Simulation summary

[r2SCAN ΔSCF on r2SCAN+rVV10 geometries] pristine NiAl (110) facet, surface Al atom (bonded to 6 Ni and 3 Al, and to O of the adsorbate; 0.2 Å above the adsorbate-free surface's top heavy atom) beside intact adsorbed Ti(OMe)4, coverage 1.08 per nm² (remark: its lab check passed, but had no case like this; its calibration, in a metal, may not carry over): core-level Al 2p3/2 binding energy (from the Fermi level, calibrated to one measured line) = 72.76 eV
[PBEsol ΔSCF on r2SCAN+rVV10 geometries] bare C54-TiSi2(001), Cl atom (in C2H6AlCl; bonded to Al, and to Ti of the surface) of reacted AlMe2Cl (inserted into a surface bond), coverage 0.64 per nm² (remark: its lab check passed, but had no case like this; the thin slab distorts; the surface is metastable, as it has a lower form; other products may be lower): core-level Cl 2p3/2 binding energy (from the Fermi level, calibrated to one measured line) = 199.18 eV
[r2SCAN] Σ25 (710)[001] symmetric tilt grain boundary in diamond-cubic Si: radius of the largest interstitial hole, to the nearest nucleus = 2.76 Å
[r2SCAN-D4//ωB97X-D3(BJ)] gas-phase dissociative ionization e⁻ + Ru(dmbd)(CO)3 → Ru(CO)3⁺ + dmbd + 2 e⁻, dmbd: 2,3-dimethylbutadiene (remark: not checked against measurements): thermochemical threshold energy at 0 K = 10.53 eV
[RPBE//rev-vdW-DF2] reaction Rh(MeCp)* → Rh(cyclo[C(CH2)CHCHCHCH])* + H* on Rh(111): activation barrier from the adsorbed reactant = 1.20 eV
[PBEsol] AlN (wurtzite), La content 33.3% of cation sites, (0001) film at +3% biaxial strain, one quasi-random Al32La16N48 cell (remark: not checked against measurements): longitudinal sound speed along c at open circuit = 6.83 km/s
[r2SCAN+rVV10] short-circuited Mo(110)/HfO2(001)/Mo(110) capacitor with a polar Pca2_1 film, 8 cation planes thick, bcc Mo strained to fit the film, abrupt single-domain model, polarization counted from cubic fluorite (remark: the same calculation in HSE06 missed its lab check): electron barrier (interface that the polarization points away from) = 2.02 eV, electron barrier (interface that the polarization points toward) = 2.24 eV, hole barrier (interface that the polarization points away from) = 2.97 eV, hole barrier (interface that the polarization points toward) = 2.74 eV
[ωB97M-V/C-PCM//B3LYP-D4] Si–H bond cleavage by water, assisted by aqueous HF, in Si(SiH3)3-H (a cluster model of Si), 3 further explicit waters, etchant at 1 mol/L, associative path (remark: this method missed its lab check; the change with temperature is unreliable): log10 of the Eyring rate per bond in s⁻¹ (80 °C, 1 mol/L of etchant) = -11.3
[PBE0-D3(BJ)//ωB97X-D3(BJ)] gas-phase dissociative ionization e⁻ + AlH3(thf) → AlH3 + THF⁺ + 2 e⁻, thf: tetrahydrofuran (remark: not checked against measurements): thermochemical threshold energy at 0 K = 10.09 eV
[HSE06] Al-N3 dangling bond near the polar Al0.25Ga0.75N/Si3N4 interfaces, 0.7 Å into the Al0.25Ga0.75N from interface 1, the metal face, (0001), of Al0.25Ga0.75N against Si3N4, total charge 0, reaction: Al-H + H′2 → Al-H′ + HH′ (remark: one path at one site in one model; more than one step, with one saddle converged; not checked against measurements): forward barrier = 0.91 eV, reverse barrier = 0.91 eV
[r2SCAN] RuAl (ruthenium aluminide) (Pm-3m, cubic), in biaxial tension in (110), equal strains in the plane, free along its normal (remark: run without spin, though a magnetic state lies lower at the highest stress): strain energy (at 0.8% biaxial strain) = 2.1 meV/atom, strain energy (at 2% biaxial strain) = 13.1 meV/atom, strain energy (at 4% biaxial strain) = 49.5 meV/atom, strain energy (at 6% biaxial strain) = 104.6 meV/atom
[scalar-relativistic MP2] silicon–technetium neutral-atom pair in isolation, lowest electronic state found, head-on collision, by centre-of-mass energy (remark: not checked against measurements): distance of closest approach (at 1000 eV) = 0.522 Å, distance of closest approach (at 3000 eV) = 0.3519 Å
[HSE06 ΔSCF on r2SCAN+rVV10 geometries] bare α-Al2O3 (0001) substrate, Hf atom (bonded to 4 Cl, and to 3 O of the surface) of intact adsorbed HfCl4, coverage 0.73 per nm² (remark: its lab check passed, but had no case like this; its calibration, in a metal, may not carry over; at best metastable, as a reacted form is lower; less sure for a transition metal in a compound): core-level Hf 4f7/2 binding energy (from the vacuum level of the adsorbate-free surface, calibrated to one measured line) = 22.85 eV
[DD-PBE0 on HSE06 geometries] β-Si3N4 (P63/m), O on N's site, charge -2, spin 1/2, on the N site with 3 Si at a mean 1.74 Å, about C1 symmetry, nucleus: Si with 3 N at 1.80 to 1.84 Å, 2.72 Å from the atom with the most spin (remark: this charge is never the stable one): net spin on the atom (in its Voronoi cell) = 0.172 electrons
[HSE06] monoclinic P21/c HfO2 with 12.5% cation-site Yb doping and 3.12% of O sites vacant for charge compensation, stress-free, one quasi-random Hf28Yb4O62 cell (remark: not checked against measurements; 4f levels left out): calculated band gap (counting any defect levels) = 5.27 eV
[HISS] one N atom replacing one O atom in a-InGaZnO4 at a reduced density of 5.53 g/cm³, at an O site originally bonded to Ga at 1.87 Å, In at 2.11 Å, In at 2.24 Å, In at 2.42 Å, Fermi level at the conduction band minimum, against ½N2 and ½O2 (remark: a learned potential made the glass; not checked against measurements, and a related check on crystals missed; one site in one model): formation energy (charge -1) = 3.64 eV
[LAK on r2SCAN geometries] amorphous In-Ga oxide (In:Ga = 1:1), O atom (of a hydroxyl; neighbours Ga at 1.96 Å (which has 5 O), In at 2.09 Å (6 O); H at 1.008 Å; 1.01 Å from the defect) at interstitial H (charge +1; as a hydroxyl; nearest metals Ga at 2.5 Å, Ga at 2.7 Å, In at 2.7 Å, In at 2.7 Å and Ga at 2.8 Å) (remark: such values missed their lab check; a learned potential made the glass; the sign means little, as η is near 1): quadrupole coupling C_Q of ¹⁷O = -4.77 MHz, field-gradient asymmetry η = 0.90
[ωB97M(2)//PBE0-D3(BJ)] gas-phase reaction InH2Et → InH3 + C2H4 (remark: not checked against measurements): reaction enthalpy at 298 K = 100.8 kJ/mol
[r2SCAN+rVV10] a shorted capacitor of polar (Pca21) Hf0.5Zr0.5O2 (111) between Ru(0001) electrodes, 8 cation planes thick, ordered alloy, hcp Ru strained to fit the film, abrupt single-domain model, polarization counted from cubic fluorite, at the interface that the polarization points away from (remark: not checked against measurements): areal density of contacts from the film's Hf to the electrode's Ru = 15.5 per nm², shortest length of contacts from the film's Hf to the electrode's Ru = 3.00 Å, mean length of contacts from the film's Hf to the electrode's Ru = 3.43 Å
[HSE06] V_S in free-standing phosphorene-like (puckered) monolayer SnS (remark: such values missed their lab check): transition level above valence band (+1/0) = 0.83 eV, transition level below conduction band (+1/0) = 1.40 eV, transition level relative to the vacuum level (+1/0) = -4.38 eV, transition level above valence band (0/-1) = 1.88 eV, transition level below conduction band (0/-1) = 0.35 eV, transition level relative to the vacuum level (0/-1) = -3.33 eV
[r2SCAN+rVV10] polar orthorhombic (Pca21) ZrO2 with Si on 6.25% of the cation sites, with the dopants filling adjacent cation planes in turn, normal to the polar phase's c axis, stress-free, Zr30Si2O64 cell: effective coordination number of Si = 4.7, mean bond length of Si = 1.736 Å, effective coordination number of Zr = 6.4, mean bond length of Zr = 2.132 Å, effective coordination number of O = 3.0, mean bond length of O = 2.083 Å
[HSE06 (partly with r2SCAN force constants) + T-matrix and Boltzmann transport] 4H-silicon carbide, Y incorporated on the C sublattice (Y_C), 4H polytype, quasi-cubic (k) C site, charge +2, 1 unpaired electron, Y relaxed off the site, no free-carrier scattering, 1e20 defects/cm³ (remark: the same calculation in r2SCAN missed its lab check on dopants that give free carriers; the defect's scattering is probably a little low; leaves out scattering by the defect's spin or reorientation; from a small supercell, whose images affect the defect strongly): lattice thermal conductivity at 300 K (perpendicular to c) = 115 W/(m K), lattice thermal conductivity at 300 K (along c) = 112 W/(m K)
[HSE06+rVV10 on r2SCAN+rVV10 geometries] single Cr adatom on free-standing pristine graphene (remark: the same calculation in r2SCAN+rVV10 missed its lab check): binding energy (at its deepest site, against the free atom, positive if bound) = 0.25 eV, energy relative to the free atom (at the transition state for passing through) = 8.50 eV
[HSE06 on r2SCAN geometries] amorphous In-Ga-Zn oxide (In:Ga:Zn = 3:2:1), O atom (bonded to 3 In and 1 Ga; 3.97 Å from the defect) at interstitial H (charge +1; as a hydroxyl; nearest metals Zn at 2.4 Å, Ga at 2.5 Å, In at 2.6 Å, In at 2.9 Å and Ga at 3.0 Å) (remark: such values missed their lab check; a learned potential made the glass): quadrupole coupling C_Q of ¹⁷O = -1.68 MHz
[r2SCAN+SOC + Boltzmann transport] ZrNi2Si2 (I4/mmm) (remark: the same calculation in r2SCAN missed its lab check): phonon-limited resistivity at 373 K (along a) = 20.8 μΩ cm, phonon-limited resistivity at 373 K (along c) = 11.3 μΩ cm, phonon-limited resistivity at 373 K (averaged over directions) = 16.2 μΩ cm
[transition-state theory on r2SCAN+rVV10] amorphous SiO2 surface with an OH density of 4.1 nm⁻², reaction O-H* + Mo(C6H6)2 → O-Mo(C6H6)(C6H6·H)* at a full inhibitor layer of bis(dimethylamino)dimethylsilane (bound by SiMe2(NMe2)2 + H* → SiC4H12N* + C2H7N; 2.1 per nm²), less one molecule per cell,, 1.45 nm² cell, gas at 10 Pa (remark: not checked against measurements; a spectator ligand has slipped on or left its metal; one patch of a glass that a learned potential made; the reference layer relaxed to a lower form; the slab has a lower form; with estimated vibrations): Arrhenius activation energy of the reaction from the adsorbed state (250 °C) = 1.90 eV, log10 of the prefactor of the reaction from the adsorbed state in s⁻¹ (250 °C) = 12.0, log10 of the rate constant of the reaction from the adsorbed state in s⁻¹ (250 °C) = -6.3, log10 of the reverse rate constant in s⁻¹ (250 °C) = -1.2
[rev-vdW-DF2] bare W(110), ordered monolayer of the phosphonic acid C11H25O4P (R-PO(OH)2 → RPO3H* + ½ H2, R = 11-hydroxyundecyl), 4.72 molecules per nm², 1 per cell (remark: not checked against measurements): reaction energy per molecule (from the uncoated surface and the gas, negative if favourable) = -3.78 eV, reaction energy per area (from the uncoated surface and the gas, negative if favourable) = -17.8 eV/nm², work function of the uncoated surface = 5.07 eV
[B2GP-PLYP-D3(BJ)//ωB97X-D3(BJ)] gas-phase dissociative ionization e⁻ + Hf(NMe2)3(OH) → Hf(NMe2)2(OH)⁺ + NMe2 + 2 e⁻ (remark: not checked against measurements): thermochemical threshold energy at 0 K = 9.68 eV
[ωB97M-V/SMD//B3LYP-D4] aqueous cleavage of the Si-O bond of Si(CH2SiH3)(OH)2-OSiH3 (a cluster model of a low-k film or a silane's monolayer) by HF with H3O⁺, 3 further explicit waters, etchant at 1 mol/L, its parts already together, associative path (remark: this method missed its lab check): gas-phase electronic part of the Gibbs energy barrier at 25 °C = -62.4 kJ/mol, continuum solvation part of the Gibbs energy barrier at 25 °C = 63.7 kJ/mol, zero-point part of the Gibbs energy barrier at 25 °C = 11.8 kJ/mol, thermal enthalpy part of the Gibbs energy barrier at 25 °C = 0.1 kJ/mol, entropic (-TΔS) part of the Gibbs energy barrier at 25 °C = 55.4 kJ/mol
[a collision-limit estimate on ωB97M-V//PBE0-D3(BJ) with Lindemann falloff] gas-phase reaction Sc(acac)3 → Sc(CH3C(O)CHCO)(acac)2 + CH3, acac: acetylacetonate (remark: not checked against measurements): log10 of an upper bound on the rate constant in s⁻¹ (300 °C, in 100 Pa of N2) = -15.7
[one-shot HSE06 on r2SCAN+rVV10 orbitals and geometries] Pca2_1 HfO2 (001) slab in vacuum (6 cation layers), polar axis c, 1×2 cell, with 2 × (OH⁻ added on the positive face and H⁺ added on the negative face), doped with 1 Al for Hf and 1 interstitial H per 52 Å² cell, dopants in the outermost cation layer at the polarization's negative face (remark: not checked against measurements; sensitive to the arrangement of H; the k-mesh can miss a band edge): ionisation energy (polarization's positive face) = 7.46 eV, ionisation energy (polarization's negative face) = 7.57 eV, electron affinity (polarization's positive face) = 1.97 eV, electron affinity (polarization's negative face) = 2.08 eV, calculated band gap (counting any surface states) = 5.49 eV
[r2SCAN+rVV10] single Mo vacancy in suspended monolayer 2H-MoS2 subjected to 4% equibiaxial tension (remark: not checked against measurements): formation energy when neutral (from bcc Mo) = 6.39 eV, formation energy when neutral (Mo-rich) = 6.39 eV, formation energy when neutral (S-rich) = 3.76 eV